First-principles data

crystal, symmetry, case, functional, calculated widest gap in the density of states around EF [eV], calculated occupied-unoccupied gap [eV], cell spin magnetic moment [Bohr magnetons], maximum local spin moment [Bohr magnetons], measured
silica (SiO2), "I-4, tetragonal", "B_{Si} center, 1 in 12", HSE06@PBE, 6.057, 1.034, 1, 0.168, "undoped SiO2 (amorphous, fused silica): band gap 8.9 eV"